First-principles data

A defect pair of a Sr-for-La substitution and an Y-for-La substitution in A-type lanthanum sesquioxide (charge 0, spin 1/2, about C1 symmetry, nucleus: La with 7 O at 2.32 to 2.85 Å, 2.85 Å from the atom with the most spin) was studied in PBEsol on HSE06 geometries (remark: a lower, rearranged state exists), where its net spin on the atom (in its Voronoi cell) equals 0.007 electrons. The recoil ejection of O from the surface of Ru(0001), with a quarter layer of O in hcp hollows (2×2) (θ = 25° from the outward normal, φ random over open azimuths, highest atom O with 3 O-Ru surface bonds, 1.01 nm² cell, T = 0 K) was studied in r2SCAN molecular dynamics (remark: this method missed its lab check on differences between elements' cohesive energies; a weaker kick sends it skimming sideways, and might free it in the end; from the kinematics of one elastic head-on hit from behind, so not a sputtering threshold), where its minimum He ion energy to give the threshold recoil equals 11.6 eV, its minimum Ne ion energy to give the threshold recoil equals 7.52 eV, its minimum Ar ion energy to give the threshold recoil equals 9.08 eV, its minimum Kr ion energy to give the threshold recoil equals 13.8 eV, its minimum Xe ion energy to give the threshold recoil equals 19.1 eV and its minimum electron energy to give the threshold recoil equals 51.5 keV. An O atom (bonded to 4 In at 2.16 to 2.32 Å) in amorphous In-Ga oxide (In:Ga = 3:1) (defect-free, quenched sample 6) was studied in r2SCAN with semicore states (remark: such values missed their lab check; a learned potential made the glass), where its quadrupole coupling C_Q of ¹⁷O equals 2.61 MHz. A defect pair of a Ca-for-Zr substitution and a vacancy on the O sublattice in monoclinic zirconium(IV) oxide (charge -1, spin 1/2, on the O site with 3 Zr at a mean 2.09 Å, about C1 symmetry, nucleus: O with 3 Zr at 2.09 to 2.26 Å and 1 Ca at 2.34 Å, 4.54 Å from the atom with the most spin) was studied in r2SCAN on HSE06 geometries (remark: in a test radical the isotropic part was over 25% off the all-electron value), where its isotropic ¹⁷O hyperfine coupling a equals -6.29 MHz and its axial ¹⁷O hyperfine coupling b (A∥ = a + 2b) equals -3.10 MHz. Within rev-vdW-DF2//r2SCAN+rVV10, H2 on an aminated monoclinic HfO2(001) slab with 3.8 bridging NH2 and 3.8 bridging OH per nm² (molecular adsorption, coverage 0.95 nm⁻²) (remark: not checked against measurements; the surface is metastable, as it has a lower form) is found to have an adsorption energy (negative if bound) of -0.09 eV. Within r2SCAN+rVV10//rev-vdW-DF2, Co(iPr-amd)2 adsorbed on Si-terminated CoSi2(111) precovered with 4.0 I per nm² (1.49 nm² cell, iPr-amd: N,N'-diisopropylacetamidinate) (remark: the same calculation in rev-vdW-DF2 missed its lab check on clean surfaces; the clean surface was searched harder than the layer; may be bound too weakly, as this method favours another spin; it binds differently on the clean surface) is found to have a change in adsorption energy from the clean surface (positive if weaker) of 1.54 eV. the oxygen vacancy near the interface between amorphous Al2O3 and SnO(001) (2.7 Å from interface 1 on the SnO side) was studied in r2SCAN+rVV10 (remark: one site in one model; shallow levels aren't counted; includes a wider rearrangement of the stack; a lower state of another sort isn't counted), where its stable charge across the gap of SnO equals 2 e. Within ωB97M-V/SMD//B3LYP-D4, the aqueous hydrolysis of the germanium model compound Ge(GeH3)(OH)2-GeH3 at the Ge-Ge bond (associative route in pure H₂O, 4 explicit waters in addition to the reactants) (remark: this method missed its lab check) is found to have an electronic energy of the product complex relative to the separated reactants of -44.8 kJ/mol. Within RPBE on rescaled rev-vdW-DF2 geometries, interstitial F in the W(110) subsurface (weakest-bound of 6 F_ads per cell (10.5 nm⁻²) taken to its lowest-energy site with depth between 2.15 and 4.3 Å, the rest remaining F_ads) (remark: the same calculation in rev-vdW-DF2 missed its lab check on pure metals) is found to have an energy relative to F on the surface of 6.28 eV. Within r2SCAN, a free-standing [001] nanowire (d = 0.49 nm) of ditantalum silicide (I4/mcm) (periodic Ta4Si2 cell of 6 atoms, current parallel to the wire, at 300 K) (remark: not checked against measurements; magnetic here, unlike the bulk, perhaps spuriously; another spin state competes) is found to have a ballistic conductance (Fermi level shifted by -0.2 eV) of 1.52 G₀, a ballistic conductance (Fermi level shifted by -0.1 eV) of 0.834 G₀, a ballistic conductance (Fermi level shifted by +0.1 eV) of 0.925 G₀ and a ballistic conductance (Fermi level shifted by +0.2 eV) of 1.11 G₀. In substituting for Si near the a-SiO2/a-InGaZnO4 interface (interface 2, depth 2.1 Å into a-SiO2, 4 oxygen neighbors) was studied in r2SCAN (remark: one site in one model; includes a wider rearrangement of the stack; involves a charge at which the stack's own anions bond to each other; not converged with the cell's size; the same calculation in HSE06 missed its lab check), where its transition level above valence band of amorphous InGaZnO4 (+1/-1) equals 0.23 eV. Within HSE06, a defect pair of a C-for-O substitution and a Mo-for-In substitution in bixbyite diindium trioxide (lowest-energy configuration for each charge state) (remark: not checked against measurements) is found to have a slope of the formation energy with tensile biaxial strain in the (001) plane (charge +3, Fermi level at the valence band top, minimum over orientations) of -111 meV/%, a slope of the formation energy with tensile biaxial strain in the (001) plane (charge +3, Fermi level at the valence band top, maximum over orientations) of 19 meV/%, a slope of the formation energy with tensile strain under uniaxial stress along [110] (charge +3, Fermi level at the valence band top, minimum over orientations) of -68 meV/% and a slope of the formation energy with tensile strain under uniaxial stress along [110] (charge +3, Fermi level at the valence band top, maximum over orientations) of 18 meV/%.